Calculated properties

r²SCAN run on rhombohedral Ga₂Al₂BP₅ [R3m] finished: enthalpy of formation = -0.4 eV/atom